Formula & System & Method & Remark & Lowest-energy charge state over the entire Si₀.₇₅Ge₀.₂₅ bandgap [e] \\
\hline
SiO₂ on pseudomorphic Si₀.₇₅Ge₀.₂₅(001) with the in-plane lattice constant of Si & Si dangling bond (backed by two Si and one Ge, a centre of the Pb family) with added Br near the interface, distance from interface 1 into the Si₀.₇₅Ge₀.₂₅: 0.9 Å & HISS & one site in one model; shallow levels aren't counted; a lower structure may be missing & 0.00 \\